Computed values

formula & symmetry & method & remark & result & experiment \\
\hline
rhombohedral La2NiZrO6 & #148 & r2SCAN & not the ground state & E_form -3.21 eV atom⁻¹ & - \\
tetragonal tungsten dioxide & #141 & r2SCAN+D3(BJ) & - & E_form -1.89 eV atom⁻¹ & WO2 (P21/c): formation enthalpy = -570 kJ/mol (298 K) \\
Ag2Zn3Tl3 & R32 & vdW-DF-cx & - & electronic density of states near the Fermi level (within about 0.2 eV) 0.361 states/eV per atom & - \\
Al5N2Sb3 & Cm & r2SCAN & - & electronic density of states near the Fermi level (within about 0.2 eV) 0.219 states/eV per atom & - \\